Computed values

Ta6Nb2Au (C2/m) was studied in r2SCAN, where its bandwidth of hyperbolic dispersion equals 0.00 eV and its average imaginary part of the interband relative permittivity (800–2500 nm) equals 71.
Ge3Mg2Ni2 (#12) was studied in r2SCAN, where its bandwidth of hyperbolic dispersion equals 0.00 eV and its average imaginary part of the interband relative permittivity (800–2500 nm) equals 35.
Within r2SCAN, Al3BaPt (#107) is found to have a bandwidth of hyperbolic dispersion of 0.00 eV and an average imaginary part of the interband relative permittivity (800–2500 nm) of 39.
Within r2SCAN, Al2Ca2Cu3 (#12) is found to have a bandwidth of hyperbolic dispersion of 0.00 eV and an average imaginary part of the interband relative permittivity (800–2500 nm) of 29.
Within r2SCAN, B20Na3 (#65) is found to have a bandwidth of hyperbolic dispersion of 0.59 eV and an average imaginary part of the interband relative permittivity (800–2500 nm) of 4.1.
Ca2Ga4NiRh3 (#115) was studied in r2SCAN, where its bandwidth of hyperbolic dispersion equals 0.00 eV and its average imaginary part of the interband relative permittivity (800–2500 nm) equals 50.
Within r2SCAN, Ni5SbSn (#123) is found to have a bandwidth of hyperbolic dispersion of 0.00 eV and an average imaginary part of the interband relative permittivity (800–2500 nm) of 53.
Within r2SCAN, AlGa3Pt2Sc2 (#8) is found to have a bandwidth of hyperbolic dispersion of 0.00 eV and an average imaginary part of the interband relative permittivity (800–2500 nm) of 27.